Computed values

ScIr2 [Cmmm]
functional: r²SCAN
calculated VBM–CBM gap: 0.00 eV
expt.: ScIr2 (C15, Fd-3m): band gap = 0 eV (a metal, no gap)

KTaMoO6 [P4bm, #100]
functional: HSE
calculated VBM–CBM gap: 1.74 eV